Formula & Symmetry & Case & experimental value & Functional & Remark & Result \\
\hline
L12 Ni$_{3}$Fe & #221 & - & ordered moment 2.97 μB (Cu3Au type (L1_2), for Fe, 298 K, neutron diffraction and magnetization) & PBEsol+SOC & - & DOS near E$_{F}$ (about ±0.4 eV) 0.905 states/eV per atom; largest local spin magnetic moment μ$_{spin}$ 2.858 μ_B; largest magnitude of the atomic orbital moment μ$_{L}$ 0.057 μ_B \\
Cu$_{7}$In & #225 & manganese-for-copper substitution (next to 10 Cu and 2 In), on 1 of 28 sublattice sites & - & PBEsol & - & DOS near E$_{F}$ (about ±0.4 eV) 0.316 states/eV per atom; spin polarization around the Fermi energy -10.23 %; total spin moment m$_{s}$ of the cell 3.672 μ_B; largest local spin magnetic moment μ$_{spin}$ 3.467 μ_B \\
HfNb$_{17}$C$_{15}$ & #8 & - & - & MS-PBEl & - & DOS near E$_{F}$ (about ±0.4 eV) 0.323 states/eV per atom \\
BaGaGeSb$_{3}$ & #11 & - & - & optB86b-vdW & - & DOS near E$_{F}$ (about ±0.4 eV) 0.217 states/eV per atom \\
RuFeAl$_{2}$ & #225 & - & - & MS-B86bl & - & DOS near E$_{F}$ (about ±0.4 eV) 0.947 states/eV per atom; spin polarization around the Fermi energy -69.33 %; largest local spin magnetic moment μ$_{spin}$ 1.183 μ_B \\
Co$_{4}$In$_{3}$Sn$_{4}$Pb & #38 & - & - & PBEsol & - & DOS near E$_{F}$ (about ±0.4 eV) 0.776 states/eV per atom; maximum zone-centre vibrational frequency of the computational cell 221.4 cm^-1; ΔH$_{mix}$ relative to CoInSn (P4/mbm) and CoSnPb (P4/mbm) 0.098 meV/atom \\
Zr$_{4}$AuIn$_{3}$ & #123 & neutral gold-on-indium antisite (site 1 of 2), supercell size: 32 atoms & - & r²SCAN & - & DOS near E$_{F}$ (about ±0.4 eV) 0.677 states/eV per atom \\
Mg2Ir5AlB2 & P4/mbm & Fe substituting for Ir (4-fold site), 1 in 20 & - & HSE06 & - & DOS near E$_{F}$ (about ±0.4 eV) 0.192 states/eV per atom; spin polarization around the Fermi energy 2.70 %; total spin moment m$_{s}$ of the cell 1.99 μ_B; largest local spin magnetic moment μ$_{spin}$ 2.807 μ_B \\
Sc$_{4}$Sb$_{3}$Se & #65 & - & - & r2SCAN+SOC & - & DOS near E$_{F}$ (about ±0.4 eV) 0.344 states/eV per atom \\
L12 Fe$_{3}$Ga & #221 & zinc-for-iron substitution, on 1 of 24 sublattice sites & - & r²SCAN & - & DOS near E$_{F}$ (about ±0.4 eV) 0.470 states/eV per atom; spin polarization around the Fermi energy -37.51 %; total spin moment m$_{s}$ of the cell 56.51 μ_B; largest local spin magnetic moment μ$_{spin}$ 2.671 μ_B \\
HfPd$_{4}$Al$_{3}$ & #166 & - & - & optB88-vdW & - & DOS near E$_{F}$ (about ±0.4 eV) 0.458 states/eV per atom \\
Sc3RuGa2Zn3 & P-62m & - & - & HISS & - & DOS near E$_{F}$ (about ±0.4 eV) 0.571 states/eV per atom \\
MgMoF$_{6}$ & #148 & - & - & BLYP & - & DOS near E$_{F}$ (about ±0.4 eV) 0.509 states/eV per atom; spin polarization around the Fermi energy 100 %; largest local spin magnetic moment μ$_{spin}$ 1.576 μ_B \\
Ir$_{7}$Ga & #225 & mercury-for-gallium substitution, on 1 of 4 sublattice sites & - & HSE06 & doubtful & DOS near E$_{F}$ (about ±0.4 eV) 0.519 states/eV per atom \\
In4Ga3As2Sb5 & P1 & neutral Ga-on-As antisite (next to 1 Ga and 5 In), 28-atom cell & - & LDA & - & DOS near E$_{F}$ (about ±0.4 eV) 0.506 states/eV per atom \\
Mo2CoNi & I4/mmm & neutral Co vacancy, 32-atom cell & - & r2SCAN+rVV10 & - & DOS near E$_{F}$ (about ±0.4 eV) 0.734 states/eV per atom; spin polarization around the Fermi energy 17.06 %; total spin moment m$_{s}$ of the cell 6.514 μ_B; largest local spin magnetic moment μ$_{spin}$ 1.345 μ_B \\